When trigonal MnCr2O8 (P-3) is calculated with r²SCAN+rVV10, the formation energy from the elements is -1.76 eV/atom.

When Hf on the Ti site in hexagonal TiCoSi (P-62m) (1 in 9) is calculated with r²SCAN+SOC, the substitution energy E_sub is 0.10 eV.